DFT results

| crystal | symmetry | method | volume per atom [Å^3/atom] |
|---|---|---|---|
| rock-salt ScBi | Fm-3m | MACE-MPA-0 (machine-learned potential) | 27.3 |
| H2TaNbO6 | R3 | MACE-MPA-0 (machine-learned potential) | 9.3 |